First-principles data

Task: estimate the r2SCAN, for the best-conducting or the mean polarisation result for ScGa3Al2 (P-3m1).
Answer: energy of the lowest plasmon for the best-conducting or the mean polarisation 15.11 eV

Q: What does PBE, for the best-conducting or the mean polarisation give for Hf4N5 (I4/m) (wavelength: 633, thickness: 10)?
A: The energy of the lowest plasmon for the best-conducting or the mean polarisation is 1.44 eV.

Q: What does PBEsol, for the best-conducting or the mean polarisation give for PdAs (Fm-3m) (wavelength: 532, thickness: 10) (remark: above a zero of ε1 at 3.62 eV that is too damped to count)?
A: The energy of the lowest plasmon for the best-conducting or the mean polarisation is 17.79 eV.

Task: estimate the r2SCAN, for the best-conducting or the mean polarisation result for NiCuBe2 (Fm-3m).
Answer: energy of the lowest plasmon for the best-conducting or the mean polarisation 17.70 eV

Q: What does r2SCAN, for the best-conducting or the mean polarisation give for MgPd4Al2Si (P4/mmm)?
A: The energy of the lowest plasmon for the best-conducting or the mean polarisation is 17.99 eV.

Q: What does r2SCAN+rVV10, for the best-conducting or the mean polarisation give for Ca2Ir (I4/mcm) (remark: above a zero of ε1 at 1.68 eV that is too damped to count)?
A: The energy of the lowest plasmon for the best-conducting or the mean polarisation is 9.01 eV.

Task: estimate the r2SCAN, for the best-conducting or the mean polarisation result for Nb2Te (P4/nmm) (remark: above a zero of ε1 at 0.55 eV that is too damped to count).
Answer: energy of the lowest plasmon for the best-conducting or the mean polarisation 20.08 eV

Q: What does r2SCAN, for the best-conducting or the mean polarisation give for SrAu2 (Imma) (remark: above a zero of ε1 at 1.64 eV that is too damped to count)?
A: The energy of the lowest plasmon for the best-conducting or the mean polarisation is 7.24 eV.

Task: estimate the r2SCAN, for the best-conducting or the mean polarisation result for beta1-NiZn (P4/mmm).
Answer: energy of the lowest plasmon for the best-conducting or the mean polarisation 13.28 eV

Q: What does r2SCAN, for the best-conducting or the mean polarisation give for ThAlSiC2 (P3m1) (wavelength: 633, thickness: 10)?
A: The energy of the lowest plasmon for the best-conducting or the mean polarisation is 17.36 eV.

Q: What does PBEsol, for the best-conducting or the mean polarisation give for BaN6 (P63/m) (wavelength: 800, thickness: 10) (remark: above a zero of ε1 at 0.38 eV that is too damped to count)?
A: The energy of the lowest plasmon for the best-conducting or the mean polarisation is 1.17 eV.

Task: estimate the r2SCAN, for the best-conducting or the mean polarisation result for TlBa2PbO6 (R-3).
Answer: energy of the lowest plasmon for the best-conducting or the mean polarisation 23.13 eV

Task: estimate the PBE, for the best-conducting or the mean polarisation result for Ca4Cd2In2Te (I4/mmm) (wavelength: 800, thickness: 10).
Answer: energy of the lowest plasmon for the best-conducting or the mean polarisation 11.37 eV

Task: estimate the r2SCAN, for the best-conducting or the mean polarisation result for Ti5Te4 (I4/m).
Answer: energy of the lowest plasmon for the best-conducting or the mean polarisation 19.09 eV

Q: What does r2SCAN, for the best-conducting or the mean polarisation give for MgPt2Ga (Fm-3m)?
A: The energy of the lowest plasmon for the best-conducting or the mean polarisation is 18.41 eV.

Task: estimate the r2SCAN, for the best-conducting or the mean polarisation result for Rh4SiP (P4/mmm).
Answer: energy of the lowest plasmon for the best-conducting or the mean polarisation 22.14 eV